Computed values

r2SCAN+D3(BJ) predicts that SnGeSi2O8 (#143) (at 2 GPa) has a computed E_g^dir of 3.776 eV.
RPBE gives Pt3S2Se4 (P-3m1) (remark: doubtful) a density of electronic states g(E) within roughly 0.2 eV on either side of the Fermi level of 0.178 states/eV per atom.